Task: estimate the DFT-PBEsol result for tetragonal KAg$_2$PS$_4$ (No. 121) (+3% biaxial (100) strain at constant perpendicular cell length).
Answer: hole eff. mass (directional harmonic avg.) 0.620 m_0, ΔE vs. the undeformed cell 10.14 meV/atom and average in-plane stress (tensile positive) 2.282 GPa

Q: What does DFT-PBEsol give for VPtTe4 (P2/m) (at 4 GPa)?
A: The DOS near E$_F$ (about ±0.2 eV) is 0.570 states/eV per atom, the electron spin polarization in an energy window around E$_F$ is 42.86 % and the maximum spin magnetic moment on a single atom is 1.450 μB.

Task: estimate the optB88-vdW result for tetragonal HfNbCr$_2$Mo$_4$ (No. 123) (remark: doubtful: the average over energy may be far from the value at the Fermi level itself, and can even change the other way).
Answer: DOS near E$_F$ (about ±0.2 eV) 0.713 states/eV per atom

Q: What does DFT-PBE give for CaFeSn (Imm2)?
A: The average volume per atom is 22.7 Å^3/atom.

Task: estimate the DFT-PBE result for tetragonal ordered Cd$_{0.5}$Hg$_{0.5}$Se (No. 115) (ε$_{biax}$ = -4.5% in the (001) plane).
Answer: a-axis length 4.216 Å, c-axis length 6.609 Å, density 6.655 g/cm^3, average distance from each atom to its closest neighbor 2.672 Å, shortest bond length from Se to its first coordination sphere 2.666 Å and longest Se–X distance (X = first-shell neighbor) 2.691 Å

Q: What does PBE+U give for orthorhombic Ba$_3$TiMn$_2$O$_9$ (No. 35)?
A: The theoretical band gap on the k-point mesh, which may exceed the true gap (0 if below 0.1 eV) is 0.00 eV.

Q: What does PBE+D3(BJ) give for rhombohedral ordered AlTe$_{0.5}$Se$_{0.5}$ (No. 160)?
A: The density is 3.951 g/cm^3, the average distance from each atom to its closest neighbor is 2.548 Å, the a-axis length is 3.900 Å, the c-axis length is 24.93 Å and the mean Al-site bond distance (CN = 4) is 2.564 Å.

Q: What does TPSS give for trigonal Ga$_2$ScB$_3$N$_6$ (No. 156)?
A: The theoretical E$_g$ is 1.37 eV.